DFT results

PBEsol on HSE06 geometries predicts that a F dopant on an O site paired with a N dopant on an O site in A-lanthanum sesquioxide (charge -1, spin 1/2, on the O site with 6 La at a mean 2.73 Å and the O site with 4 La at a mean 2.39 Å, about Cs symmetry, nucleus: F with 6 La at 2.73 to 2.87 Å and 5 O at 3.02 to 3.10 Å, part of the defect, 5.04 Å from the atom with the most spin) (remark: this charge is never the stable one; the defect's images may have set the spin's place; in a test radical the isotropic part was over 25% off the all-electron value) has a ¹⁹F isotropic hfc constant of -0.82 MHz and a ¹⁹F axial hyperfine parameter (A∥ − a_iso)/2 of 1.09 MHz.